Computed values

Crystal	System	Method	Remark	Shift of the vacuum level from the unmodified surface (against the potential deep in the slab) [eV]
hydroxylated α-cristobalite SiO2(101) with 4.9 single silanols per nm², after adsorption of 1.2 HF per nm²	simulation cell with a 1.63 nm² cross-section parallel to the surface	RPBE//r²SCAN+rVV10	-	0.30
H-saturated Si(111) (one H bonded to each top Si atom) after 5.2 HF per nm² have been adsorbed	simulation cell with a 1.15 nm² cross-section parallel to the surface	rev-vdW-DF2//r²SCAN+rVV10	a rebuilt layer, which a real surface needn't reach; r2SCAN+rVV10 missed its lab check on level shifts	0.79